DFT results

ZnAl2S4, 2D form, bilayer, one layer rotated by 180°, S directly above S
functional: DFT-HSE06
computed band-gap energy: 0.0 eV

In2ScGaN4 [P3m1, No. 156], 2/2 superlattice
functional: RPBE
atomic volume: 15 Å³ per atom

Sr2TiSnO6 [Fm-3m, No. 225], 1/1 superlattice
functional: DFT-PBE
volumetric mass density: 5.581 g/cm³
average nearest-neighbor distance ⟨d_NN⟩: 2.149 angstrom
lattice parameter a: 8.047 angstrom
average distance between Ti and its 6 nearest neighbours: 1.963 angstrom
average distance between Sn and its 6 nearest neighbours: 2.060 angstrom

NaAgSe [P4/nmm, No. 129], 1/1 superlattice
functional: PBEsol+D3(BJ)
remark: doubtful: the gap is so narrow that the bands may be inverted
electron effective mass: 0.06 m_e

ZrTaMo [Cmmm, No. 65], 1/1 superlattice
functional: DFT-PBE
volumetric mass density: 10.82 g/cm³
average nearest-neighbor distance ⟨d_NN⟩: 2.720 angstrom
lattice parameter a: 4.946 angstrom
unit cell dimension b: 13.85 angstrom
length of lattice vector c: 3.297 angstrom
average distance between Ta and its 14 nearest neighbours: 3.132 angstrom

ZrTaSi2 [Pmn21]
functional: vdW-DF-cx
DOS within ~0.4 eV of E_F: 0.447 states/eV per atom

MoSe2, sheet, two layers, turned 180°, Se over a hollow
functional: HSE06@PBE
VBM depth below vacuum: 5.3 eV

TaWMo2P4 [Pmm2, No. 25]
functional: DFT-r2SCAN
DOS within ~0.4 eV of E_F: 0.407 states/eV per atom